Computed values

formula & symmetry & system & experimental value & functional & remark & theoretical band gap [eV] \\
\hline
TiNb2C2(110) surface & C2/c, #15 & 4.4 Å thick & - & hybrid DFT (HSE06) & - & 0.00 \\
TaNb2C2(11-20) surface & R-3m, #166 & 9.4 Å thick & - & HSEsol+SOC & - & 0.00 \\
Nb5Mo4Al(110) surface & P4/mmm, #123 & 9.1 Å thick & - & hybrid DFT (HSE06) & - & 0.00 \\
HfSeTe & Cm & - & - & rVV10 & - & 0.00 \\
Mg5Zn(11-20) surface & P-6m2, #187 & 9.4 Å thick & - & DFT (r2SCAN) & - & 0.00 \\
RbPt2Se3 & R-3m & - & - & DFT (r2SCAN) & - & 1.18 \\
Ba3IrO7 & P4/mbm & (100) surface, 7.8 Å film & - & DFT (PBEsol) & - & 0.00 \\
Pt3Cu(10-10) surface & R-3m, #166 & 5.5 Å thick & - & hybrid DFT (HSE06) & - & 0.00 \\
In5PAs4 & Imm2 & (100) surface, 4.3 Å film & - & WC & - & 1.72 \\
MnCo2Al3 & P4/mmm, #123 & - & - & HSE12s & - & 0.00 \\
MgSc5Ir4 & P4/mmm & (110) surface, 8.9 Å film & - & HSEsol & - & 0.00 \\
Nb3B4(010) surface & Immm, #71 & 4.9 Å thick & bulk Nb3B4 (Immm): band gap = 0 eV (metallic, no gap) & hybrid DFT (HSE06) & - & 0.00 \\
PdAsS & P213 & (001) surface, 8.9 Å film & - & v2-sregTM & - & 0.00 \\
CrCo3(100) surface & I4/mmm, #139 & 3.5 Å thick & - & HSE03 & - & 0.00 \\
La3GaO(110) surface & C2/m, #12 & 12.4 Å thick & - & DFT (PBEsol) & - & 0.00 \\
AuSnInSe3 & Cmcm & - & - & DFT (PBEsol) & doubtful: the gap is so narrow that the bands may be crossed or inverted & 0.13 \\
ordered TiSi1.5Ge0.5 & C2, #5 & - & - & DFT (PBEsol) & - & 0.00 \\
Zr3N2(100) surface & Immm, #71 & 9.8 Å thick & - & r2SCAN+SOC & - & 0.00 \\
Pt5In & - & (010) film, about 12 Å thick, with Ni for the outermost Pt & - & hybrid DFT (HSE06) & - & 0.00 \\
BeCd2SeTe2 & Imm2, #44 & - & - & DFT (r2SCAN) & - & 1.34 \\
ordered MgSe0.5Te0.5(11-20) surface & P3m1, #156 & 11.0 Å thick & - & HISS & - & 3.64 \\
RbCuFCl2 & I4/mcm & - & - & HSE12s & - & 0.00 \\
zinc-blende BAs & - & - & band gap = 1.8 eV (approximate value) & GW (G0W0 from HSE06) & - & 2.09 \\
Cs5AuAs2 & R-3m, #166 & - & - & hybrid DFT (HSE06) & - & 1.34 \\